Computed values

At the HSE06 + spin-orbit coupling level, holes in F13Na5Zr2 (C2/m) (remark: The holes are so heavy that they may hop rather than move in bands, which the calculation assumes) shows a (S²σ/τ)_max at T = 300 K of 16 ×10¹⁰ W/(m K² s), a (S²σ/τ)_max at T = 600 K of 18 ×10¹⁰ W/(m K² s) and a (S²σ/τ)_max at T = 900 K of 18 ×10¹⁰ W/(m K² s).

According to HSE06 + spin-orbit coupling, electrons in Ag2HgI2S (Cmc2_1) has a Seebeck coefficient at 300 K and a carrier concentration of 1e+18 cm⁻³ of -326 μV/K, a Seebeck coefficient at 300 K and a carrier concentration of 1e+19 cm⁻³ of -146 μV/K and a Seebeck coefficient at 300 K and a carrier concentration of 1e+20 cm⁻³ of -39 μV/K.

At the r2SCAN meta-GGA level, monoclinic BIT (remark: signs depend on the cell's orientation) shows a d11 coefficient of -19.6 pC/N, a d12 coefficient of 12.4 pC/N, a d13 coefficient of 11.9 pC/N, a d15 coefficient of -7.9 pC/N, a d24 coefficient of -120 pC/N and a d26 coefficient of 14.5 pC/N.

According to r2SCAN + spin-orbit coupling, holes in orthorhombic perovskite calcium zirconium sulfide has a Seebeck coefficient at 600 K and a carrier concentration of 1e+18 cm⁻³ of 566 μV/K, a Seebeck coefficient at 600 K and a carrier concentration of 1e+19 cm⁻³ of 371 μV/K, a Seebeck coefficient at 600 K and a carrier concentration of 1e+20 cm⁻³ of 204 μV/K and a Seebeck coefficient at 600 K and a carrier concentration of 1e+21 cm⁻³ of 103 μV/K.